DFT results

PdNiB (space group Pmn21), (100) surface, 4.6 Å film / PBE / work function 4.79 eV
AuIn2, (110) surface slab, about 9 Å thick, with Li for the outermost Au / WC / density of states within about 0.2 eV of the Fermi level 0.494 states/eV per atom
As2S3 (space group C2/m), selenium substitutional on arsenic (Se_As) (6-fold site), 1 in 12 / PET-OMat-S+D3(BJ) (machine-learned potential) / substitution energy 1.32 eV
ordered SnS0.5Te0.5 (11-20) surface (space group R-3m), 4.3 Å film / PBEsol / electron affinity 3.70 eV